Simulation summary

Compound & Case & Functional & Remark & log10 of the unblocked reaction probability per gas-surface encounter at 300 °C (no blocking by the layer) \\
\hline
reaction Ru(cymene)(tmm)* → Ru(cymene)* + tmm* on Ru(0001) precovered with 5.0 H per nm² & 1.59 nm² cell, cymene: p-cymene, tmm: trimethylenemethane & harmonic transition-state theory on RPBE//rev-vdW-DF2 & the search may have missed a lower arrangement of the layer; any barrier to entering the layer is left out; DFT didn't follow the whole path; may be too fast, as any rise to the separated fragments isn't counted & -18.6 \\
the reaction H2O* → OH* + H* on Rh(211) precovered with 1.7 (EtCp) per nm² & 1.78 nm² cell & harmonic transition-state theory on optB88-vdW//rev-vdW-DF2 & the same calculation in rev-vdW-DF2 missed its lab check on clean surfaces' barriers; any barrier to entering the layer is left out & -2.7 \\